DFT results

At the HSE06 on r²SCAN geometries level, an O atom (bonded to 2 In, 1 Ga and 1 Zn at 1.95 to 2.24 Å) in amorphous mixed oxide of indium, gallium and zinc in the atomic proportions 1:2:1 (defect-free, melt-quenched sample 7) (remark: such values missed their lab check; a learned potential made the glass) shows an oxygen-17 quadrupolar coupling C_Q of -1.01 MHz.
According to HSE06 on r²SCAN geometries, a Ga atom (with a share of the trapped electrons; neighbours O at 1.87, 1.89 and 1.90 Å; nearest metal Ga at 2.63 Å; 1.45 Å from the defect) at an O vacancy (charge 0; the missing O was bonded to 3 Ga; nearest metals Ga at 1.4 Å, Ga at 1.6 Å, Ga at 2.0 Å, Zn at 3.4 Å and Ga at 3.5 Å) in amorphous Ga-Zn-O with Ga:Zn = 2:1 (remark: such values missed their lab check; a learned potential made the glass; the sign means little, as η is near 1) has a ⁷¹Ga quadrupole coupling constant (C_Q) of -14.0 MHz and an asymmetry parameter of the nuclear quadrupole interaction of 0.90.
At the r²SCAN on HSE06 geometries level, N on O's site next to a vacancy of O in cubic Y2O3 (space group Ia-3) (charge +2, spin 1/2, about C1 symmetry, nucleus: O with 4 Y at 2.16 to 2.35 Å, 3.13 Å from the atom with the most spin) (remark: in a test radical the isotropic part was over 25% off the all-electron value) shows a ¹⁷O isotropic hyperfine coupling constant of -2.02 MHz and a ¹⁷O anisotropic hfi parameter (A∥ − a)/2 of -1.85 MHz.
At the B3LYP-D4/C-PCM level, the first transition state in the aqueous cleavage of the Zr-O bond of Zr(OSiH3)2(OH)-OSiH3 (a cluster model of a silicate of Zr) by F⁻ (3 further explicit waters, etchant at 1 mol/L, a path on which the metal first binds the new group; at this point: Zr-F forms) shows a Zr(central)–O(leaving) bond length of 2.016 Å, an unsigned wavenumber of the imaginary mode of 122 cm^-1, a forming Zr–F bond distance of 2.585 Å and an angle between the forming bond and the leaving-group bond of 136 °.